Relaxed structures from a DFT study of these cases, among others:
- the reaction 1/2 H2(g) → H(surface) on initially bare ZrN(100), after adsorbing 1.2 H per nm²
- the reaction H(g) → H(surface) on initially bare ZrN(100), after adsorbing 1.2 H per nm²
- the removal of one surface atom as ZrH(g) on initially bare ZrN(100), after adsorbing 1.2 H per nm²
- the removal of one surface atom as Zr(g) on bare ZrN(100)
- the reaction 1/2 H2(g) → H(surface) on initially bare ZrN(100), after adsorbing 2.4 H per nm²
- the reaction H(g) → H(surface) on initially bare ZrN(100), after adsorbing 2.4 H per nm²
- the removal of one surface atom as ZrH(g) on initially bare ZrN(100), after adsorbing 2.4 H per nm²
- the reaction 1/2 H2(g) → H(surface) on initially bare ZrN(100), after adsorbing 4.8 H per nm²

They can include metastable forms and reference structures, such as a clean host or a free molecule. Learned potentials proposed many of the starting structures, and made any amorphous part.

The surface at one coverage (1 H, 32 N and 32 Zr atoms), relaxed in r2SCAN+rVV10 with the first 32 atoms held:
65
Lattice="9.1544 0 0 0 9.1544 0 0 0 26" pbc="T T F"
N 0 0 2
Zr 2.289 0 2
N 4.577 0 2
Zr 6.866 0 2
Zr 0 2.289 2
N 2.289 2.289 2
Zr 4.577 2.289 2
N 6.866 2.289 2
N 0 4.577 2
Zr 2.289 4.577 2
N 4.577 4.577 2
Zr 6.866 4.577 2
Zr 0 6.866 2
N 2.289 6.866 2
Zr 4.577 6.866 2
N 6.866 6.866 2
Zr 0 0 4.289
N 2.289 0 4.289
Zr 4.577 0 4.289
N 6.866 0 4.289
N 0 2.289 4.289
Zr 2.289 2.289 4.289
N 4.577 2.289 4.289
Zr 6.866 2.289 4.289
Zr 0 4.577 4.289
N 2.289 4.577 4.289
Zr 4.577 4.577 4.289
N 6.866 4.577 4.289
N 0 6.866 4.289
Zr 2.289 6.866 4.289
N 4.577 6.866 4.289
Zr 6.866 6.866 4.289
Zr 2.289 0.003 6.575
N 4.579 0.002 6.612
Zr 6.866 0.028 6.57
N 9.152 0.002 6.612
N 2.289 2.289 6.615
Zr 4.605 2.289 6.57
N 6.866 2.289 6.608
Zr 9.126 2.289 6.57
Zr 6.866 4.549 6.57
Zr 2.289 4.574 6.575
N 4.579 4.575 6.612
N 9.152 4.575 6.612
N 2.289 6.866 6.602
Zr 4.58 6.866 6.575
N 6.866 6.866 6.615
Zr 9.151 6.866 6.575
Zr 2.288 2.289 8.767
Zr 0.003 4.581 8.775
Zr 4.574 4.581 8.775
Zr 2.288 6.866 8.77
Zr 6.866 6.866 8.767
Zr 0.003 9.151 8.775
Zr 4.574 9.151 8.775
N 2.288 0.005 8.916
N 0.006 2.288 8.871
N 4.571 2.289 8.871
N 2.288 4.572 8.916
N 6.866 4.583 8.871
N 4.582 6.866 8.916
N 9.15 6.866 8.916
N 6.866 9.149 8.871
Zr 6.866 2.289 8.999
H 6.868 2.286 10.938

A gas (1 H and 1 Zr atoms, net moment 3 μB), relaxed in r2SCAN+rVV10:
2
pbc="F F F"
Zr 0.057 0.035 -0.927
H -0.057 -0.035 0.927

The surface at one coverage (2 H, 32 N and 32 Zr atoms), relaxed in r2SCAN+rVV10 with the first 32 atoms held:
66
Lattice="9.1544 0 0 0 9.1544 0 0 0 26" pbc="T T F"
N 0 0 2
Zr 2.289 0 2
N 4.577 0 2
Zr 6.866 0 2
Zr 0 2.289 2
N 2.289 2.289 2
Zr 4.577 2.289 2
N 6.866 2.289 2
N 0 4.577 2
Zr 2.289 4.577 2
N 4.577 4.577 2
Zr 6.866 4.577 2
Zr 0 6.866 2
N 2.289 6.866 2
Zr 4.577 6.866 2
N 6.866 6.866 2
Zr 0 0 4.289
N 2.289 0 4.289
Zr 4.577 0 4.289
N 6.866 0 4.289
N 0 2.289 4.289
Zr 2.289 2.289 4.289
N 4.577 2.289 4.289
Zr 6.866 2.289 4.289
Zr 0 4.577 4.289
N 2.289 4.577 4.289
Zr 4.577 4.577 4.289
N 6.866 4.577 4.289
N 0 6.866 4.289
Zr 2.289 6.866 4.289
N 4.577 6.866 4.289
Zr 6.866 6.866 4.289
N 0 0 6.631
Zr 2.313 0 6.57
N 4.577 0 6.605
Zr 6.841 0 6.57
Zr 0 2.314 6.57
N 2.289 2.289 6.625
Zr 4.577 2.264 6.57
N 6.866 2.289 6.625
N 0 4.577 6.605
Zr 2.264 4.577 6.57
N 4.577 4.577 6.631
Zr 6.891 4.577 6.57
Zr 0 6.841 6.57
N 2.289 6.866 6.625
Zr 4.577 6.891 6.57
N 6.866 6.866 6.625
Zr 0 0 8.767
Zr 2.289 2.289 8.787
Zr 6.866 2.289 8.787
Zr 4.577 4.577 8.767
Zr 2.288 6.866 8.787
Zr 6.866 6.866 8.787
N 2.277 0 8.873
N 6.877 0 8.872
N 0 2.278 8.872
N 4.577 2.3 8.873
N 2.299 4.577 8.872
N 6.855 4.577 8.872
N 0 6.877 8.873
N 4.577 6.855 8.872
Zr 4.577 0 8.997
Zr 0 4.577 8.997
H 0.002 4.573 10.923
H 4.579 9.15 10.923

The surface at one coverage (4 H, 32 N and 32 Zr atoms), relaxed in r2SCAN+rVV10 with the first 32 atoms held:
68
Lattice="9.1544 0 0 0 9.1544 0 0 0 26" pbc="T T F"
N 0 0 2
Zr 2.289 0 2
N 4.577 0 2
Zr 6.866 0 2
Zr 0 2.289 2
N 2.289 2.289 2
Zr 4.577 2.289 2
N 6.866 2.289 2
N 0 4.577 2
Zr 2.289 4.577 2
N 4.577 4.577 2
Zr 6.866 4.577 2
Zr 0 6.866 2
N 2.289 6.866 2
Zr 4.577 6.866 2
N 6.866 6.866 2
Zr 0 0 4.289
N 2.289 0 4.289
Zr 4.577 0 4.289
N 6.866 0 4.289
N 0 2.289 4.289
Zr 2.289 2.289 4.289
N 4.577 2.289 4.289
Zr 6.866 2.289 4.289
Zr 0 4.577 4.289
N 2.289 4.577 4.289
Zr 4.577 4.577 4.289
N 6.866 4.577 4.289
N 0 6.866 4.289
Zr 2.289 6.866 4.289
N 4.577 6.866 4.289
Zr 6.866 6.866 4.289
Zr 2.333 0 6.549
Zr 6.822 0 6.549
Zr 4.577 2.244 6.549
Zr 4.577 6.91 6.549
N 0 0 6.639
N 4.577 0 6.641
Zr 0 2.298 6.582
N 0 4.577 6.623
Zr 2.279 4.577 6.582
N 4.577 4.577 6.639
Zr 6.875 4.577 6.582
Zr 0 6.856 6.582
N 2.291 2.286 6.677
N 6.863 2.286 6.677
N 2.291 6.869 6.677
N 6.863 6.869 6.677
N 2.251 0 8.71
N 6.903 0 8.71
N 4.577 2.326 8.71
N 4.577 6.828 8.71
Zr 0 0 8.769
Zr 0 4.577 8.801
Zr 4.577 4.577 8.769
Zr 2.339 2.239 8.9
Zr 6.816 2.239 8.9
N 0 2.265 8.92
N 2.312 4.577 8.92
N 6.842 4.577 8.92
N 0 6.889 8.92
Zr 2.339 6.916 8.9
Zr 6.816 6.916 8.9
Zr 4.577 0 9.437
H 3.309 1.264 10.539
H 5.843 1.267 10.538
H 3.312 7.887 10.539
H 5.843 7.888 10.539

The surface at one coverage (6 H, 32 N and 32 Zr atoms), relaxed in r2SCAN+rVV10 with the first 32 atoms held:
70
Lattice="9.1544 0 0 0 9.1544 0 0 0 26" pbc="T T F"
N 0 0 2
Zr 2.289 0 2
N 4.577 0 2
Zr 6.866 0 2
Zr 0 2.289 2
N 2.289 2.289 2
Zr 4.577 2.289 2
N 6.866 2.289 2
N 0 4.577 2
Zr 2.289 4.577 2
N 4.577 4.577 2
Zr 6.866 4.577 2
Zr 0 6.866 2
N 2.289 6.866 2
Zr 4.577 6.866 2
N 6.866 6.866 2
Zr 0 0 4.289
N 2.289 0 4.289
Zr 4.577 0 4.289
N 6.866 0 4.289
N 0 2.289 4.289
Zr 2.289 2.289 4.289
N 4.577 2.289 4.289
Zr 6.866 2.289 4.289
Zr 0 4.577 4.289
N 2.289 4.577 4.289
Zr 4.577 4.577 4.289
N 6.866 4.577 4.289
N 0 6.866 4.289
Zr 2.289 6.866 4.289
N 4.577 6.866 4.289
Zr 6.866 6.866 4.289
Zr 9.107 2.281 6.549
Zr 6.868 0.023 6.563
N 2.293 2.285 6.646
Zr 4.626 2.331 6.575
N 6.863 2.28 6.647
Zr 6.843 4.546 6.561
Zr 2.308 4.59 6.574
Zr 0 6.852 6.569
Zr 4.582 6.857 6.563
Zr 2.289 9.133 6.57
N 4.58 0.022 6.684
N 4.573 4.596 6.688
N 9.149 4.569 6.684
N 2.291 6.861 6.709
N 6.87 6.857 6.683
N 0.003 9.142 6.697
N 0.058 2.274 8.702
N 4.517 2.34 8.732
N 6.879 4.542 8.669
N 4.582 6.986 8.701
N 6.871 9.083 8.714
Zr 2.303 2.297 8.759
N 2.227 4.502 8.793
N 2.299 0.006 8.915
Zr 9.107 0.029 8.916
Zr 4.634 0.056 8.909
Zr 9.093 4.508 8.907
Zr 2.338 6.82 8.933
Zr 6.838 6.839 8.894
N 9.141 6.839 8.928
Zr 4.681 4.673 9.219
Zr 6.865 2.297 9.403
H 5.856 5.871 10.428
H 5.617 1.029 10.508
H 8.135 1.019 10.508
H 8.138 3.526 10.515
H 3.396 5.838 10.475
H 5.677 3.502 10.588

The surface at one coverage (8 H, 32 N and 32 Zr atoms), relaxed in r2SCAN+rVV10 with the first 32 atoms held:
72
Lattice="9.1544 0 0 0 9.1544 0 0 0 26" pbc="T T F"
N 0 0 2
Zr 2.289 0 2
N 4.577 0 2
Zr 6.866 0 2
Zr 0 2.289 2
N 2.289 2.289 2
Zr 4.577 2.289 2
N 6.866 2.289 2
N 0 4.577 2
Zr 2.289 4.577 2
N 4.577 4.577 2
Zr 6.866 4.577 2
Zr 0 6.866 2
N 2.289 6.866 2
Zr 4.577 6.866 2
N 6.866 6.866 2
Zr 0 0 4.289
N 2.289 0 4.289
Zr 4.577 0 4.289
N 6.866 0 4.289
N 0 2.289 4.289
Zr 2.289 2.289 4.289
N 4.577 2.289 4.289
Zr 6.866 2.289 4.289
Zr 0 4.577 4.289
N 2.289 4.577 4.289
Zr 4.577 4.577 4.289
N 6.866 4.577 4.289
N 0 6.866 4.289
Zr 2.289 6.866 4.289
N 4.577 6.866 4.289
Zr 6.866 6.866 4.289
Zr 2.289 0.042 6.569
Zr 0.042 2.289 6.569
Zr 4.535 2.289 6.569
N 6.866 2.289 6.647
Zr 2.289 4.535 6.569
Zr 6.866 4.619 6.569
N 2.289 6.866 6.647
Zr 4.619 6.866 6.569
Zr 9.112 6.866 6.569
Zr 6.866 9.112 6.569
N 0 0 6.704
N 4.577 0 6.704
N 2.289 2.289 6.696
N 0 4.577 6.704
N 4.577 4.577 6.704
N 6.866 6.866 6.696
N 6.866 0.08 8.735
N 4.658 2.289 8.735
Zr 6.866 2.289 8.744
N 9.074 2.289 8.735
N 6.866 4.497 8.735
N 2.289 4.658 8.735
N 0.081 6.866 8.735
Zr 2.289 6.866 8.744
N 4.497 6.866 8.735
N 2.289 9.074 8.735
Zr 0 0 9.059
Zr 4.577 0 9.059
Zr 0 4.577 9.059
Zr 4.577 4.577 9.059
Zr 2.288 2.289 9.399
Zr 6.866 6.866 9.398
H 1.052 1.051 10.528
H 3.525 1.052 10.528
H 1.052 3.525 10.528
H 3.525 3.525 10.528
H 5.629 5.629 10.528
H 8.102 5.629 10.528
H 5.629 8.103 10.528
H 8.102 8.102 10.528

The surface at one coverage (12 H, 32 N and 32 Zr atoms), relaxed in r2SCAN+rVV10 with the first 32 atoms held:
76
Lattice="9.1544 0 0 0 9.1544 0 0 0 26" pbc="T T F"
N 0 0 2
Zr 2.289 0 2
N 4.577 0 2
Zr 6.866 0 2
Zr 0 2.289 2
N 2.289 2.289 2
Zr 4.577 2.289 2
N 6.866 2.289 2
N 0 4.577 2
Zr 2.289 4.577 2
N 4.577 4.577 2
Zr 6.866 4.577 2
Zr 0 6.866 2
N 2.289 6.866 2
Zr 4.577 6.866 2
N 6.866 6.866 2
Zr 0 0 4.289
N 2.289 0 4.289
Zr 4.577 0 4.289
N 6.866 0 4.289
N 0 2.289 4.289
Zr 2.289 2.289 4.289
N 4.577 2.289 4.289
Zr 6.866 2.289 4.289
Zr 0 4.577 4.289
N 2.289 4.577 4.289
Zr 4.577 4.577 4.289
N 6.866 4.577 4.289
N 0 6.866 4.289
Zr 2.289 6.866 4.289
N 4.577 6.866 4.289
Zr 6.866 6.866 4.289
Zr 6.835 4.551 6.549
Zr 2.264 0 6.59
Zr 6.894 0 6.563
Zr 0.012 2.283 6.57
Zr 4.567 2.312 6.573
Zr 2.31 4.605 6.575
N 4.576 4.56 6.635
N 9.146 4.594 6.628
Zr 4.548 6.823 6.551
Zr 0.021 6.902 6.593
N 4.596 9.148 6.648
N 9.145 0.018 6.736
N 2.299 2.319 6.68
N 6.863 2.277 6.702
N 6.859 6.847 6.663
N 2.28 6.871 6.694
H 2.225 0.002 8.607
N 4.565 2.196 8.745
N 9.146 2.417 8.699
N 2.229 4.607 8.747
N 6.903 4.551 8.705
N 4.619 6.804 8.66
Zr 9.126 4.599 8.847
N 9.057 6.806 8.782
Zr 4.64 9.109 8.819
N 6.808 9.079 8.811
Zr 6.816 6.794 8.877
Zr 6.858 2.293 9.036
Zr 2.328 2.443 8.971
Zr 9.139 0.114 9.121
Zr 2.371 6.889 9.084
Zr 4.621 4.593 9.424
H 1.42 1.148 10.241
H 3.37 8.344 10.166
H 1.234 8.139 10.266
H 7.989 1.262 10.517
H 5.875 3.33 10.567
H 3.361 3.395 10.55
H 3.373 5.82 10.568
H 5.913 5.838 10.558
N 8.975 4.348 11.225
H 9.061 3.359 11.457
H 8.051 4.64 11.542
H 0.515 4.851 11.771

The surface at one coverage (16 H, 32 N and 32 Zr atoms), relaxed in r2SCAN+rVV10 with the first 32 atoms held:
80
Lattice="9.1544 0 0 0 9.1544 0 0 0 26" pbc="T T F"
N 0 0 2
Zr 2.289 0 2
N 4.577 0 2
Zr 6.866 0 2
Zr 0 2.289 2
N 2.289 2.289 2
Zr 4.577 2.289 2
N 6.866 2.289 2
N 0 4.577 2
Zr 2.289 4.577 2
N 4.577 4.577 2
Zr 6.866 4.577 2
Zr 0 6.866 2
N 2.289 6.866 2
Zr 4.577 6.866 2
N 6.866 6.866 2
Zr 0 0 4.289
N 2.289 0 4.289
Zr 4.577 0 4.289
N 6.866 0 4.289
N 0 2.289 4.289
Zr 2.289 2.289 4.289
N 4.577 2.289 4.289
Zr 6.866 2.289 4.289
Zr 0 4.577 4.289
N 2.289 4.577 4.289
Zr 4.577 4.577 4.289
N 6.866 4.577 4.289
N 0 6.866 4.289
Zr 2.289 6.866 4.289
N 4.577 6.866 4.289
Zr 6.866 6.866 4.289
Zr 2.289 0 6.589
Zr 6.866 0.039 6.621
N 2.288 2.285 6.645
Zr 4.591 2.256 6.567
Zr 9.141 2.255 6.565
Zr 2.289 4.551 6.557
Zr 6.866 4.561 6.552
N 2.289 6.851 6.611
Zr 4.588 6.906 6.553
N 6.866 6.873 6.595
Zr 9.143 6.906 6.553
N 6.866 2.3 6.719
N 0.009 4.601 6.655
N 4.568 4.601 6.655
N 0.005 9.14 6.651
N 4.572 9.14 6.651
H 0.063 2.36 8.583
H 4.521 2.362 8.585
N 6.866 4.7 8.677
N 2.288 9.009 8.731
N 6.866 9.038 8.708
N 2.289 4.542 8.838
Zr 4.588 4.653 8.846
Zr 9.144 4.654 8.846
N 0 6.866 8.822
N 4.577 6.866 8.822
Zr 2.288 2.217 8.873
Zr 2.289 6.822 8.908
Zr 6.865 6.868 8.905
Zr 0.017 0.022 9.092
Zr 4.56 0.024 9.091
Zr 6.866 2.377 9.093
H 5.633 1.327 10.188
H 8.097 1.329 10.19
H 1.007 1.458 10.176
H 3.572 1.459 10.174
H 5.422 3.384 10.175
H 8.311 3.384 10.174
H 2.288 6.784 10.902
H 6.866 6.817 10.891
N 0.03 8.421 11.309
N 4.545 8.425 11.309
H 0.85 7.818 11.437
H 3.725 7.82 11.436
H 5.38 7.845 11.447
H 8.35 7.841 11.445
H 0.041 0.01 11.998
H 4.531 0.013 11.996

The surface at one coverage (24 H, 32 N and 32 Zr atoms), relaxed in r2SCAN+rVV10 with the first 32 atoms held:
88
Lattice="9.1544 0 0 0 9.1544 0 0 0 26" pbc="T T F"
N 0 0 2
Zr 2.289 0 2
N 4.577 0 2
Zr 6.866 0 2
Zr 0 2.289 2
N 2.289 2.289 2
Zr 4.577 2.289 2
N 6.866 2.289 2
N 0 4.577 2
Zr 2.289 4.577 2
N 4.577 4.577 2
Zr 6.866 4.577 2
Zr 0 6.866 2
N 2.289 6.866 2
Zr 4.577 6.866 2
N 6.866 6.866 2
Zr 0 0 4.289
N 2.289 0 4.289
Zr 4.577 0 4.289
N 6.866 0 4.289
N 0 2.289 4.289
Zr 2.289 2.289 4.289
N 4.577 2.289 4.289
Zr 6.866 2.289 4.289
Zr 0 4.577 4.289
N 2.289 4.577 4.289
Zr 4.577 4.577 4.289
N 6.866 4.577 4.289
N 0 6.866 4.289
Zr 2.289 6.866 4.289
N 4.577 6.866 4.289
Zr 6.866 6.866 4.289
Zr 2.266 0.023 6.51
Zr 4.554 2.312 6.51
Zr 6.843 4.6 6.51
Zr 9.132 6.889 6.51
Zr 0.007 2.282 6.582
Zr 2.296 4.57 6.582
Zr 4.584 6.859 6.582
Zr 6.873 9.147 6.582
N 4.559 0.018 6.699
N 2.29 2.287 6.688
N 6.848 2.307 6.699
N 4.579 4.576 6.688
N 9.136 4.596 6.699
N 2.27 6.884 6.699
N 6.867 6.864 6.688
N 0.002 9.153 6.688
H 2.283 0.005 8.574
H 4.572 2.293 8.574
H 6.861 4.582 8.574
H 9.149 6.87 8.574
N 6.862 0.004 8.66
N 9.151 2.292 8.66
N 2.285 4.581 8.66
N 4.574 6.87 8.66
Zr 6.9 2.255 9.047
Zr 0.034 4.544 9.047
Zr 2.322 6.832 9.047
Zr 4.611 9.121 9.047
Zr 9.013 0.142 9.287
Zr 2.147 2.43 9.287
Zr 4.436 4.719 9.287
Zr 6.724 7.007 9.287
H 3.445 1.133 9.965
H 5.733 3.422 9.965
H 8.022 5.711 9.965
H 1.156 7.999 9.965
H 5.536 1.33 10.234
H 7.825 3.619 10.234
H 0.959 5.907 10.234
H 3.248 8.196 10.234
H 7.848 1.307 10.46
H 0.983 3.595 10.46
H 3.271 5.884 10.46
H 5.56 8.173 10.46
N 1.183 1.105 10.816
N 3.472 3.394 10.815
N 5.76 5.682 10.815
N 8.049 7.971 10.815
H 1.799 0.49 11.33
H 4.088 2.778 11.33
H 6.377 5.067 11.33
H 8.665 7.356 11.33
H 0.638 1.653 11.47
H 2.927 3.942 11.47
H 5.215 6.23 11.47
H 7.504 8.519 11.47
